First-principles data

We ran PBEsol on the step along [0-11] (that of faces tilted towards (100)) on the (211) surface of Mo in Im-3m (unreconstructed, one layer high, from the vicinal (311) surface with terraces 7.2 Å wide, for the Mo atom with 7 neighbours within 3.25 Å) and found that its outward displacement from the bulk site (normal to the vicinal surface) is -0.22 Å, its mean change in its bond lengths from the bulk is -3.7 % and its centre of its occupied d states (relative to the Fermi level) is -2.07 eV. When SnH3(CF3)(g) dissociating to SnH3(g) and CF3(g) is calculated with CCSD(T)//ωB97X-D3(BJ) (remark: not checked against measurements), the bond dissociation energy at 0 K is 2.88 eV. We ran harmonic transition-state theory on RPBE//rev-vdW-DF2 on the splitting of surface-bound Mo(NH3)F5 into surface-bound Mo(NH3)F4 and one fluorine adatom on the (001) face of beta-Mo2N terminated by molybdenum and nitrogen and found that its log10 of the forward rate constant in s⁻¹ (200 °C) is 13.0, its log10 of the forward rate constant in s⁻¹ (300 °C) is 13.1, its log10 of the forward rate constant in s⁻¹ (400 °C) is 13.1 and its log10 of the backward rate constant in s⁻¹ (300 °C, per site at unit coverages) is -6.1. We ran PBEsol ΔSCF on r²SCAN+rVV10 geometries on an S atom (bonded to H and C, and to 2 W of the surface) of intact adsorbed MeSH on pristine W(110) (adsorbed at a surface density of 0.88 × 10¹⁴ per cm²) (remark: not checked against measurements; at best metastable, as a reacted form is lower) and found that its core-level S 2p3/2 binding-energy shift (relative to S bonded to H and C in gaseous MeSH, after adding the adsorbate-free surface's work function) is -0.40 eV. We ran ωB97M-V without VV10//ωB97X-D3(BJ) on gaseous BH(OMe) (name: hydrido(methoxo)boron) and found that its dipole moment is 1.78 D. We ran LAK on r²SCAN geometries on a Zn atom (bonded to 4 O; 2.82 Å from the defect) at interstitial H (charge -1; as a hydroxyl; nearest metals Zn at 2.5 Å, Ga at 2.7 Å, Zn at 2.7 Å, In at 2.8 Å and Zn at 2.8 Å) in amorphous InGaZnO4 (remark: such values missed their lab check; a learned potential made the glass; metals trap two of the electrons, and in HSE06 such forms are almost never as stable as charge +1; includes a lasting rearrangement of the glass) and found that its quadrupole coupling C_Q of ⁶⁷Zn is 17.5 MHz. We ran TASK on r²SCAN geometries on Hf-doped SnO2 (P42/mnm, 2.08% of Sn sites substituted, 5.7×10²⁰ cm⁻³) (neutral dopants arranged periodically, fixed undoped r2SCAN cell, without spin-orbit interaction) (remark: the same calculation in HSE06 missed its lab check) and found that its computed change in the band gap on doping (between the host-like band edges) is 0.080 eV. When a free pair of neutral titanium and lutetium atoms (lowest-energy state found, with respect to the isolated atoms) is calculated with scalar-relativistic MP2 (remark: not checked against measurements; far from CCSD(T), as second order isn't enough), the interaction energy (1.3 Å apart) is 29.47 eV, the interaction energy (1.4 Å apart) is 17.95 eV, the interaction energy (1.5 Å apart) is 10.59 eV and the interaction energy (1.6 Å apart) is 5.913 eV. When Ni(CH3NC(CH3)NCH2)(Me-amd) adsorbed on Al/Ni-terminated NiAl(110) (Me-amd: N,N'-dimethylacetamidinate) is calculated with optB88-vdW//rev-vdW-DF2 (remark: the same calculation in rev-vdW-DF2 missed its lab check), the formation energy (against Ni(s), CH4(g), NH3(g) and H2(g)) is 7.43 eV. When the homogeneous gas-phase protolytic reaction between Pt(CH2CHCH2)2 and N2H4 producing Pt(CH2CHCH2)(NH2NH) and CH3CHCH2 is calculated with PW6B95-D3(BJ)//ωB97X-D3(BJ) (remark: the same calculation in ωB97M-V missed its lab check on activation energies), the activation enthalpy at 298 K (from separated reactants, singlet path) is 64.0 kJ/mol. When the Si primary knock-on atom (PKA) in Si in Fd-3m (struck atom bonded to 4 Si, 144 atoms per cell, 0 K, momentum transfer along [0.72 1 0.27], 24° off the direction to a bonded atom, Si lying 2.1 Å downrange at a lateral offset of 1.0 Å) is calculated with r²SCAN molecular dynamics (remark: not checked against measurements; may be too low, as the damage wasn't relaxed; from the kinematics of one head-on collision with a free atom), the minimum Xe ion energy to give the threshold recoil (for any lasting damage) is 33.9 eV and the minimum electron energy to give the threshold recoil (for any lasting damage) is 209 keV. When the gas-phase dissociative electron attachment e⁻ + HNMe2 → CH2NHMe⁻ + H (parent molecule: dimethylamine) is calculated with r²SCAN-D4//ωB97X-D3(BJ) (remark: not checked against measurements), the thermochemical threshold energy at 0 K is 4.32 eV. We ran ωB97X-D3(BJ) on gaseous NbO(OMe)2⁺ (singlet, cation of: dimethoxooxoniobium) and found that its shortest Nb-O distance (center to ligand) is 1.669 Å, its longest Nb-O distance (center to ligand) is 1.823 Å, its smallest O-Nb-O angle is 107 degrees and its largest O-Nb-O angle is 111 degrees. When the gas-phase dissociation Ru(allyl)Br(CO)3⁺ → RuBr(CO)3⁺ + allyl is calculated with ωB97M-V//ωB97X-D3(BJ) (remark: not checked against measurements), the dissociation energy at 0 K is 2.28 eV. When the reaction Ir(acac)(CO)2(g) + 6 O2(g) → Ir(s) + 7 CO2(g) + 3/2 H2(g) + 2 H2O(g) (acac: acetylacetonate) is calculated with optB88-vdW//rev-vdW-DF2 (remark: this method missed its lab check, putting depositions too far uphill), the electronic reaction energy is -24.83 eV, the reaction free energy with each gas at 1 bar (200 °C) is -26.88 eV, the reaction free energy with each gas at 1 bar (300 °C) is -27.27 eV and the reaction free energy with each gas at 1 bar (400 °C) is -27.67 eV. We ran DD-r²SCAN on a Zr(Hf)-Va(O) pair in m-HfO2 (O site type: 4 × Hf at mean 2.20 Å, spin polarization 0 μB at q = 0 and 1 μB at q = -1) and found that its transition level above valence band (0/-1) is 5.62 eV and its transition level below conduction band (0/-1) is 0.96 eV. When gaseous CHFI⁻ (singlet, anion of: fluoroiodomethyl radical) is calculated with ωB97X-D3(BJ), the C-H distance is 1.113 Å, the C-F distance is 1.411 Å, the C-I distance is 2.397 Å, the F-C-H angle is 101 degrees, the F-C-I angle is 103 degrees and the H-C-I angle is 91 degrees. We ran PBEsol on HSE06 geometries on F on O's site in HfSiO4 in I41/amd (charge 0, spin 1/2, about Cs symmetry, nucleus: F with 2 Hf at 2.09 to 2.24 Å and 1 O at 2.39 Å, part of the defect, 2.56 Å from the atom with the most spin) (remark: this charge is never the stable one; in a test radical the isotropic part was over 25% off the all-electron value) and found that its isotropic ¹⁹F hyperfine coupling a is -0.95 MHz and its axial ¹⁹F hyperfine coupling b (A∥ = a + 2b) is 1.73 MHz. We ran ωB97X-D3(BJ) on gaseous Ni(OH)(acac) (name: (acetylacetonato)(hydroxo)nickel) and found that its zero-point energy is 3.447 eV. We ran rev-vdW-DF2 on solid Ti2(C4H10Se2)Cl8 (C4H10Se2 has SMILES CC[Se][Se]CC) (crystal of discrete molecules, P3121, 3 f.u. per primitive cell) (remark: this method missed its lab check on differences between like compounds; probably too high, as the crystal has no thermal expansion or disorder) and found that its sublimation entropy at 298 K and 1 bar is 220 J/(mol K). We ran r²SCAN+rVV10 on wurtzite Al0.67Sc0.33N with B on 16.7% of the cation sites (stress-free, one quasi-random Al24Sc16B8N48 cell) and found that its effective coordination number of N is 2.8 and its mean bond length of N is 1.782 Å. When an isolated pair of neutral P and Nb atoms (lowest electronic state found, head-on collision, by centre-of-mass energy) is calculated with scalar-relativistic LDA (remark: not checked against measurements), the distance of closest approach (at 1000 eV) is 0.525 Å and the distance of closest approach (at 3000 eV) is 0.3542 Å. When OsAl in Pm-3m (r2SCAN structure) is calculated with PBEsol + Boltzmann transport with a constant mean free path (remark: the same calculation in r2SCAN missed its lab check), the apparent carrier density from the size of the mean Hall coefficient at 295 K is 4.80 ×10²² cm⁻³ and the Hall mobility at 295 K per nm of mean free path is 2.35 cm²/(V s). We ran r²SCAN on B on Mg's site next to a vacancy of O in MgO in Fm-3m (charge +3, Cs symmetry, local vibrational mode: the 3rd highest of 4, mostly of atoms other than the defect's B) and found that its share of the mode's kinetic energy (on an O 1.41 Å from the defect's B, the higher in share of 2 such) is 0.33, its share of the mode's kinetic energy (on an O 1.41 Å from the defect's B, the lower in share of 2 such) is 0.33, its share of the mode's kinetic energy (on an O 1.40 Å from the defect's B) is 0.29 and its share of the mode's kinetic energy (on the defect's B) is 0.03.